* Zr4GaC3 (P6_3/mmc, hexagonal): DFT (r2SCAN) surface energy of the lowest termination of the easiest face 1.96 J/m², work function of the lowest termination of the easiest face 4.49 eV
* FeGaAl (P4/nmm, tetragonal), (001) surface plane, slab: large: DFT (r2SCAN) adsorption energy of F by r2SCAN -1.131 eV
* NaCdGeAs2 (P-1, triclinic): DFT (r2SCAN) binding energy of a hydrogen-like donor 27.0 meV, orbital radius of a hydrogen-like donor 14.3 Å, static permittivity that screens a point charge 17.6
* Hf2Pd2In (P4/mbm, tetragonal), (310) surface plane: DFT (r2SCAN) work function 4.21 eV